Simulation summary

rVV10 predicts that Ge3C (R-3m) (remark: doubtful: it includes the strain energy of another functional's geometry) has an energy of formation of 0.58 eV per atom.
r²SCAN gives GeS2 (I-42d) (at 4 GPa) a change in volume of -12.79 %.